First-principles data

Within r2SCAN-D4/SMD//B3LYP-D4, the HCl-assisted oxidation by H2O2 in water of the Si-Ge bond in a SiH(OH)2-GeH3 cluster representing SiGe (3 extra explicit H2O, preassociated etchant at 1 mol/L, multistep oxidation) (remark: this method missed its lab check) is found to have a ΔG(separated reactants → product complex) at 25 °C of -468.7 kJ mol⁻¹.
Within ωB97M-V/SMD//B3LYP-D4, Ge–O bond cleavage in Ge(OGeH3)2(OH)-OGeH3 (a cluster model of GeO2) by H3PO4 in aqueous solution (with 3 extra explicit water molecules and 1 M etchant, via an associative route) (remark: this method missed its lab check) is found to have a ΔG(separated reactants → product complex) at 25 °C of 17.9 kJ mol⁻¹.
Within ωB97M-V/C-PCM//B3LYP-D4, the aqueous oxidation of the Ge-Si bond of Ge(SiH3)2(OH)-SiH3 (a cluster model of SiGe) by H2O2 with HF (3 further explicit waters, etchant at 1 mol/L, its parts already together, multistep oxidation) (remark: this method missed its lab check) is found to have a ΔG(separated reactants → product complex) at 25 °C of -432.5 kJ mol⁻¹.
Within r2SCAN-D4/SMD//B3LYP-D4, the aqueous cleavage of the Si-Si bond of Si(OH)3-Si(SiH3)(GeH3)2 (a cluster model of SiGe) by HF2⁻ (3 further explicit waters, etchant at 1 mol/L, associative path) (remark: this method missed its lab check) is found to have a ΔG(separated reactants → product complex) at 25 °C of -98.5 kJ mol⁻¹.